DFT results

DFT-r2SCAN run on ordered Sr0.5Ca0.5ClF (P4/nmm, No. 129) finished: magnetic moment per atom = 0.00 μB/atom
r2SCAN+U run on ScV3O9 (C2/c, No. 15) finished: magnetic moment per atom = 0.00 μB/atom
DFT-HSE06 run on La6UO12 (R-3, No. 148) finished: magnetic moment per atom = 0.00 μB/atom
DFT-r2SCAN run on RbBaI3 (R-3, No. 148) finished: magnetic moment per atom = 0.00 μB/atom
DFT-r2SCAN run on Hf2S (P63/mmc) finished: magnetic moment per atom = 0.00 μB/atom
DFT-r2SCAN run on Y3Ni2Ga7 (Cmmm, No. 65) finished: magnetic moment per atom = 0.00 μB/atom
r2SCAN+rVV10 run on rock-salt NaF (Fm-3m) finished: magnetic moment per atom = 0.00 μB/atom
DFT-r2SCAN run on Cs2KSbF6 (Fm-3m, No. 225) finished: magnetic moment per atom = 0.00 μB/atom
DFT-r2SCAN run on LuAl (Pbcm, No. 57) finished: magnetic moment per atom = 0.00 μB/atom
DFT-r2SCAN run on BaAu2SiSe4 (I222) finished: magnetic moment per atom = 0.00 μB/atom
DFT-r2SCAN run on CsBaI3 (Pnma, No. 62) finished: magnetic moment per atom = 0.00 μB/atom
DFT-r2SCAN run on NaIO3 (Pnma) finished: magnetic moment per atom = 0.00 μB/atom
DFT-HSE06 run on K3CrO4 (Fmm2) (remark: the magnetic order is undecided) finished: magnetic moment per atom = 0.00 μB/atom
DFT-r2SCAN run on SrLaO2(O2) (Cm) (remark: the magnetic order is undecided) finished: magnetic moment per atom = 0.17 μB/atom
DFT-r2SCAN run on La5Ti2O12 (C2/m, No. 12) (remark: the magnetic order is undecided) finished: magnetic moment per atom = 0.05 μB/atom
DFT-HSE06 run on orthorhombic yttrium orthoaluminate finished: magnetic moment per atom = 0.00 μB/atom
DFT-r2SCAN run on Sc3AsS2 (Immm, No. 71) finished: magnetic moment per atom = 0.00 μB/atom
DFT-r2SCAN run on antiperovskite Nd3SnN (remark: 4f moments left out) finished: magnetic moment per atom = 0.00 μB/atom
DFT-r2SCAN run on double perovskite Sr2ZnTeO6 (I4/m, No. 87) finished: magnetic moment per atom = 0.00 μB/atom
DFT-r2SCAN run on Li2Cr2O7 (lithium dichromate) (C2/c, No. 15) finished: magnetic moment per atom = 0.00 μB/atom
HSEsol run on chalcopyrite MgSnAs2 finished: magnetic moment per atom = 0.00 μB/atom
DFT-r2SCAN run on Ca4CuIn12 (Im-3m, No. 229) finished: magnetic moment per atom = 0.00 μB/atom
DFT-r2SCAN run on Y2CuSe (R-3m, No. 166) (remark: the magnetic order is undecided) finished: magnetic moment per atom = 0.00 μB/atom
r2SCAN+U run on Fe2GeO4 (iron orthogermanate) (Fd-3m, No. 227) finished: magnetic moment per atom = 0.00 μB/atom
DFT-r2SCAN run on NaCl-type yttrium monoselenide finished: magnetic moment per atom = 0.00 μB/atom
DFT-r2SCAN run on GeTe3 (Pmm2, No. 25) finished: magnetic moment per atom = 0.00 μB/atom
DFT-r2SCAN run on MnGaGe (P4/nmm, No. 129) finished: magnetic moment per atom = 0.00 μB/atom; vs measured: saturation moment per atom = 0.553 μB (Cu2Sb type)
r2SCAN+rVV10 run on Bi2TeS2 (R-3m, No. 166) finished: magnetic moment per atom = 0.00 μB/atom
DFT-HSE06 run on Sb2(SO3)2(SO4) (C2/c, No. 15) finished: magnetic moment per atom = 0.00 μB/atom
DFT-r2SCAN run on ordered Mg0.5Zn0.5TiO3 (R3, No. 146) finished: magnetic moment per atom = 0.00 μB/atom
DFT-r2SCAN run on InRuO4 (P21/c, No. 14) finished: magnetic moment per atom = 0.00 μB/atom
DFT-PBEsol run on TbCuGe (P63mc, No. 186) (remark: 4f moments left out) finished: magnetic moment per atom = 0.00 μB/atom